First-principles data

## YZrB4 in P6/mmm
DFT (PBEsol) results
volume per atom: 10.9 Å³ per atom

## ScNi2B2 in C2/c
r2SCAN+rVV10 results
volume per atom: 10.9 Å³ per atom

## CaCuSiGe2 in I4mm
PET-OMat-S (machine-learned potential) results
shear modulus (VRH average): 19.82 GPa
Hill-averaged Young's modulus: 54.37 GPa
elastic stiffness c11: 82.69 GPa
elastic stiffness c12: 74.20 GPa
elastic stiffness c13: 52.76 GPa
elastic stiffness c33: 110.6 GPa

## Mn3Mo in Immm, biaxial ε∥ = -0.8%, (001) plane
TM results
total magnetic moment per atom: 0.87 μB/atom